Calculated properties

a mean-field microkinetic model on optB88-vdW//rev-vdW-DF2 (worse than guessing on published processes) predicts that thermal ALD of CoSi2 on Si-terminated CoSi2(111) from CoCl2, then SiH2I2 (doses: 10 Pa for 2 s then 100 Pa for 10 s, with 5 s purges) (remark: this model missed its lab check; growth from the precursor alone may be false; some by-products' volatility is assumed; saturation is unsure, as dense layers rebuild the surface; no growth of CoSi2; that may be false, as this functional puts deposition too far uphill; not yet steady) has a net growth per cycle (GPC) of Co at 100 °C of 0.011 atoms/nm², a net growth per cycle (GPC) of Si at 100 °C of -0.0065 atoms/nm², a net growth per cycle (GPC) of Co at 200 °C of 0.050 atoms/nm² and a net growth per cycle (GPC) of Si at 200 °C of -0.032 atoms/nm².